{"formula": "ordered Si0.5Sn0.5", "sg": "R-3m, #166", "case": "(11-20) in-plane biaxial strain of +2%", "xc": "GGA-PBEsol", "lowest optical phonon at the zone centre (negative if imaginary) [cm⁻¹]": 53.31}